First-principles data

Formula	Space group	Theory	Longitudinal modulus, as AMSET was given it [GPa]
Cd2SeS	P3m1	strained cells' stresses (r2SCAN+rVV10)	78
Cu2ZrSe2S	C2/m	strained cells' stresses (r2SCAN)	87